Calculated properties

[PBEsol+D3(BJ)] ordered K₀.₅Li₂.₅Bi in P3m1 (remark: without LO-TO splitting): highest optical phonon frequency at Γ = 441 cm-1
[PBEsol] Mg-Ta-Ir-Zn compound MgTaIrZn in F4̄3m (remark: without LO-TO splitting): highest optical phonon frequency at Γ = 309 cm-1
[PBEsol] Ba3Sr4O7 in Immm, -3.6% uniaxial strain along [001], other dimensions held (remark: without LO-TO splitting): highest optical phonon frequency at Γ = 451 cm-1
[PET-MAD-S 1.6 (machine-learned potential)] indium yttrium silicide In₂YSi₂ in I4/mmm (remark: without LO-TO splitting): highest optical phonon frequency at Γ = 426 cm-1
[r2SCAN] francium molybdenum silver bromide Fr₂MoAgBr₆ in Fm3̄m (remark: without LO-TO splitting): highest optical phonon frequency at Γ = 204 cm-1
[MACE-MPA-0 (machine-learned potential)] BaIrSiO6 in P312 (remark: without LO-TO splitting): highest optical phonon frequency at Γ = 680 cm-1
[PBEsol] Pt2Cu3 in R-3m, +1.2% biaxial strain in the (0001) plane (remark: without LO-TO splitting): highest optical phonon frequency at Γ = 256 cm-1
[PET-MAD-S 1.6 (machine-learned potential)] Ba-La-Pd compound BaLaPd₂ in P4/mmm (remark: without LO-TO splitting): highest optical phonon frequency at Γ = 130 cm-1
[LDA] ScBrI₂ in C2/m, under 3 GPa (remark: without LO-TO splitting): highest optical phonon frequency at Γ = 291 cm-1
[r2SCAN] NaAgGe₂H₆ in Pm (remark: without LO-TO splitting): highest optical phonon frequency at Γ = 1944 cm-1
[MACE-MPA-0 (machine-learned potential)] Nb4Rh4Sn3Sb in P-43m (remark: without LO-TO splitting): highest optical phonon frequency at Γ = 217 cm-1
[PET-OMAD-S+D3(BJ) (machine-learned potential)] As4S3O in P1, +3% biaxial strain in the (001) plane (remark: without LO-TO splitting): highest optical phonon frequency at Γ = 488 cm-1
[HSE06] Ba₂MgSeO₆ in Fm3̄m (remark: without LO-TO splitting): highest optical phonon frequency at Γ = 704 cm-1
[r2SCAN] ordered Cd₀.₇₅Hg₀.₂₅S₀.₅Se₀.₅ in P3m1 (remark: without LO-TO splitting): highest optical phonon frequency at Γ = 287 cm-1
[r2SCAN] strontium molybdenum sulfide SrMoS₄ in I4₁/a (remark: without LO-TO splitting): highest optical phonon frequency at Γ = 492 cm-1
[vdW-DF3-opt1] Ta-Mo-Ni compound Ta₂MoNi in P4/mmm (remark: without LO-TO splitting): highest optical phonon frequency at Γ = 244 cm-1